Computed values

When interstitial fluorine (F<sub>i</sub>) in wurtzite cadmium selenide in P6<sub>3</sub>mc is calculated with DD-RSH-CAM, the nearest-neighbour F–Se distance, charge state +1 is 1.78 angstrom and the nearest-neighbour F–Cd distance, charge state -1 is 2.32 angstrom.